Calculated properties

Crystal & Case & Method & Remark & ⁷¹Ga quadrupole coupling constant (C_Q) [MHz] \\
\hline
amorphous InGaZnO4 of low density (5.53 g/cm³) & Ga atom (bonded to 4 O at 1.83 to 1.89 Å), defect-free, quenched sample 2 & HSE06 on r2SCAN geometries & such values missed their lab check; a learned potential made the glass & -16.5 \\
amorphous In-Ga-Zn oxide (In:Ga:Zn = 3:1:2) & Ga atom (bonded to 5 O at 1.86 to 2.12 Å), defect-free, quenched sample 6 & LAK on r2SCAN geometries & such values missed their lab check; a learned potential made the glass; the sign means little, as η is near 1 & 9.3 \\